LAK on r2SCAN geometries run on amorphous In-Ga-Zn oxide (In:Ga:Zn = 1:2:1), O atom (bonded to 1 In and 2 Ga; to 1 In, 2 Ga and 1 Zn without the defect; 3.48 Å from the defect) at interstitial H (charge -1; as a hydroxyl; nearest metals Zn at 2.2 Å, Ga at 2.2 Å, In at 2.7 Å, Zn at 2.8 Å and Ga at 3.1 Å) (remark: such values missed their lab check; a learned potential made the glass; metals trap two of the electrons, and in HSE06 such forms are almost never as stable as charge +1) finished: electric quadrupole coupling constant C_Q of the O-17 nucleus = 5.22 MHz
HSE06 on r2SCAN geometries run on amorphous indium gallium zinc oxide with an atomic ratio of In:Ga:Zn = 2:1:2, O atom (bonded to 2 In, 1 Ga and 1 Zn; 3.70 Å from the defect) at interstitial H (charge +1; as a hydroxyl; nearest metals Zn at 2.5 Å, In at 2.6 Å, In at 2.7 Å, Zn at 2.9 Å and In at 3.1 Å) (remark: such values missed their lab check; a learned potential made the glass) finished: electric quadrupole coupling constant C_Q of the O-17 nucleus = -2.50 MHz
LAK on r2SCAN geometries run on amorphous indium gallium zinc oxide with an atomic ratio of In:Ga:Zn = 1:4:1, O atom (bonded to 1 In and 2 Ga; 3.73 Å from the defect) at interstitial H (charge +1; as a hydroxyl; nearest metals Ga at 2.4 Å, Zn at 2.5 Å, In at 2.6 Å, In at 2.8 Å and Zn at 3.4 Å) (remark: such values missed their lab check; a learned potential made the glass) finished: electric quadrupole coupling constant C_Q of the O-17 nucleus = 3.94 MHz
HSE06 on r2SCAN geometries run on amorphous oxide of In and Ga in the atomic ratio 3:1, O atom (bonded to 2 In and 1 Ga; 2.51 Å from the defect) at interstitial H (charge -1; as a hydroxyl; nearest metals In at 2.5 Å, Ga at 2.7 Å, In at 2.8 Å, In at 2.8 Å and In at 3.1 Å) (remark: such values missed their lab check; a learned potential made the glass; metals trap two of the electrons, and in HSE06 such forms are almost never as stable as charge +1) finished: electric quadrupole coupling constant C_Q of the O-17 nucleus = 6.26 MHz
HSE06 on r2SCAN geometries run on amorphous oxide of In and Ga in the atomic ratio 1:2, O atom (bonded to 3 In; 3.05 Å from the defect) at an O vacancy (charge 0; the missing O was bonded to 3 In and 1 Ga; nearest metals Ga at 1.8 Å, In at 2.0 Å, In at 2.0 Å, In at 2.8 Å and In at 3.6 Å) (remark: such values missed their lab check; a learned potential made the glass) finished: electric quadrupole coupling constant C_Q of the O-17 nucleus = 5.59 MHz
r2SCAN meta-GGA run on amorphous form of Ga2O3, O atom (bonded to 3 Ga at 1.81 to 1.93 Å), melt-quench model no. 8, without defects (remark: such values missed their lab check; a learned potential made the glass) finished: electric quadrupole coupling constant C_Q of the O-17 nucleus = 5.16 MHz, electric-field-gradient (EFG) asymmetry η = 0.34
r2SCAN meta-GGA run on amorphous oxide of Ga and Zn in the atomic ratio 5:1, O atom (bonded to 2 Ga and 1 Zn; 2.86 Å from the defect) at an O vacancy with two H 2.7 and 4.2 Å away (charge +2; as one H on metal and a hydroxyl; the missing O was bonded to 3 Ga; the metals nearest to the vacant site are Ga at 2.0 Å, Ga at 2.1 Å, Ga at 2.4 Å, Ga at 2.8 Å and Ga at 3.4 Å) (remark: such values missed their lab check; a learned potential made the glass) finished: electric quadrupole coupling constant C_Q of the O-17 nucleus = 6.09 MHz, electric-field-gradient (EFG) asymmetry η = 0.36
LAK on r2SCAN geometries run on amorphous oxide of Ga and Zn in the atomic ratio 1:2, O atom (bonded to 2 Ga and 2 Zn; 2.65 Å from the defect) at interstitial H (charge -1; as H on metal; nearest metals Zn at 1.6 Å, Zn at 1.7 Å, Zn at 2.3 Å, Zn at 2.5 Å and Ga at 2.9 Å) (remark: such values missed their lab check; a learned potential made the glass; usually not the lowest form at this charge; the sign means little, as η is near 1) finished: electric quadrupole coupling constant C_Q of the O-17 nucleus = 3.50 MHz
r2SCAN meta-GGA run on amorphous In-Ga-Zn oxide (In:Ga:Zn = 2:1:3), O atom (bonded to 3 In and 1 Zn at 2.04 to 2.33 Å), defect-free, quenched sample 5 (remark: such values missed their lab check; a learned potential made the glass) finished: electric quadrupole coupling constant C_Q of the O-17 nucleus = -3.81 MHz, electric-field-gradient (EFG) asymmetry η = 0.68
LAK on r2SCAN geometries run on amorphous oxide of Ga and Zn in the atomic ratio 1:1, O atom (of a hydroxyl; neighbours Zn at 2.04 Å (which has 4 O), Zn at 2.08 Å (4 O), Zn at 2.15 Å (4 O); H at 0.983 Å; 0.98 Å from the defect) at interstitial H (charge +1; as a hydroxyl; nearest metals Zn at 2.4 Å, Zn at 2.5 Å, Zn at 2.5 Å, Ga at 3.0 Å and Zn at 3.0 Å) (remark: such values missed their lab check; a learned potential made the glass) finished: electric quadrupole coupling constant C_Q of the O-17 nucleus = -5.01 MHz, electric-field-gradient (EFG) asymmetry η = 0.48
r2SCAN meta-GGA run on amorphous oxide of In and Ga in the atomic ratio 1:5, O atom (bonded to 3 Ga; 3.26 Å from the defect) at an O vacancy holding one H (charge +1; as H on metal; the missing O was bonded to 1 In and 2 Ga; nearest metals Ga at 2.0 Å, In at 2.1 Å, Ga at 3.0 Å, Ga at 3.1 Å and Ga at 3.6 Å) (remark: such values missed their lab check; a learned potential made the glass) finished: electric quadrupole coupling constant C_Q of the O-17 nucleus = 5.52 MHz, electric-field-gradient (EFG) asymmetry η = 0.15
HSE06 on r2SCAN geometries run on amorphous oxide of Ga and Zn in the atomic ratio 1:5, O atom (bonded to 1 Ga and 2 Zn; 3.96 Å from the defect) at interstitial H (charge +1; as a hydroxyl; nearest metals Zn at 2.4 Å, Ga at 2.5 Å, Zn at 2.6 Å, Ga at 2.6 Å and Zn at 2.8 Å) (remark: such values missed their lab check; a learned potential made the glass) finished: electric quadrupole coupling constant C_Q of the O-17 nucleus = 5.11 MHz
r2SCAN meta-GGA run on amorphous oxide of In and Zn in the atomic ratio 1:5, O atom (bonded to 5 Zn; to 4 Zn without the defect; 3.60 Å from the defect) at interstitial H (charge -1; as a hydroxyl; nearest metals Zn at 2.5 Å, Zn at 2.5 Å, Zn at 2.5 Å, Zn at 2.6 Å and Zn at 3.1 Å) (remark: such values missed their lab check; a learned potential made the glass; it may ionize in a larger cell; metals trap two of the electrons, and in HSE06 such forms are almost never as stable as charge +1) finished: electric quadrupole coupling constant C_Q of the O-17 nucleus = 2.49 MHz, electric-field-gradient (EFG) asymmetry η = 0.64
r2SCAN meta-GGA run on amorphous oxide of In and Zn in the atomic ratio 5:1, O atom (bonded to 2 In and 1 Zn; 2.89 Å from the defect) at an O vacancy holding one H (charge -1; as H on metal; the missing O was bonded to 3 In; nearest metals In at 1.8 Å, In at 2.1 Å, In at 2.4 Å, In at 3.4 Å and In at 3.6 Å) (remark: such values missed their lab check; a learned potential made the glass; it may ionize in a larger cell; metals trap two of the electrons, and in HSE06 such forms are almost never as stable as charge +1) finished: electric quadrupole coupling constant C_Q of the O-17 nucleus = 4.80 MHz, electric-field-gradient (EFG) asymmetry η = 0.28
r2SCAN meta-GGA run on amorphous oxide of In and Ga in the atomic ratio 1:1, O atom (bonded to 2 In and 1 Ga; 3.90 Å from the defect) at an O vacancy (charge +2; the missing O was bonded to 1 In and 2 Ga; nearest metals Ga at 2.1 Å, In at 2.3 Å, Ga at 2.4 Å, Ga at 3.0 Å and In at 3.5 Å) (remark: such values missed their lab check; a learned potential made the glass) finished: electric quadrupole coupling constant C_Q of the O-17 nucleus = 5.11 MHz, electric-field-gradient (EFG) asymmetry η = 0.66
HSE06 on r2SCAN geometries run on amorphous oxide of In and Ga in the atomic ratio 2:1, O atom (bonded to 3 In at 2.00 to 2.13 Å), melt-quench model no. 7, without defects (remark: such values missed their lab check; a learned potential made the glass) finished: electric quadrupole coupling constant C_Q of the O-17 nucleus = 5.05 MHz